Computed values

compound	system	theory	remark	result
V-doped Si3Ge (P-4m2, 2.08% of Si sites substituted, 7.5×10²⁰ cm⁻³)	long-range-ordered alloy, q = 0 dopant with periodic images, nearest neighbors 2 Si and 2 Ge, r2SCAN lattice of the undoped host, site point group mm2, no SOC	LAK on r2SCAN geometries	not checked against measurements; another form is close in energy, and other methods may prefer it	energy of the electron valley a fraction 0.33 from Γ toward Z, referenced to the CBM, undoped host 0.156 eV
Si3Ge (P-4m2) with Bi on 1.04% of the Si sites (3.8×10²⁰ cm⁻³)	ordered alloy, periodic array of neutral dopants, site beside 2 Si and 2 Ge, at the undoped r2SCAN lattice, site symmetry mm2, no spin-orbit coupling	HSE06 on r2SCAN geometries	not checked against measurements; another form is close in energy, and other methods may prefer it	energy of the electron valley a fraction 0.33 from Γ toward Z, referenced to the CBM, undoped host 0.180 eV; doping-induced change in the energy of the conduction valley at 0.33 of the way along Γ→Z relative to the CBM -0.019 eV